DFT results

According to LDA, tetragonal ZnIn2PbAs4 (I-42m) has a volume per atom of 26.3 Å³/atom.